[GGA-PBEsol] HgAu₂SiTe₄ (No. 121): elastic constant C44 = 24.36 GPa, Voigt-Reuss-Hill Poisson ratio ν_VRH = 0.369, polycrystalline longitudinal sound velocity = 3.126 km s⁻¹, transverse sound velocity vt of the polycrystalline aggregate = 1.423 km s⁻¹, Debye temperature (elastic) = 153.3 K
[GFN1-xTB (tight binding)] SnSi₅C₆ (No. 6), under biaxial strain of +1.5% in the (001) plane, other dimensions fixed: hole conductivity effective mass (directional harmonic mean) = 0.888 m_0, energy difference ΔE with respect to the unstrained lattice = 7.948 meV/atom, direction-averaged in-plane stress σip (positive for tension) = 7.102 GPa
[PBE+D3] Sn₂GeGa (No. 8): computed bandgap energy = 0.00 eV
[GGA-PBE] CdBrI, ultrathin sheet, biaxial in-plane strain ε = +1.6%: energy difference ΔE with respect to the unstrained lattice = 2.619 meV/atom, average in-plane stress (tensile positive) = 0.507 N/m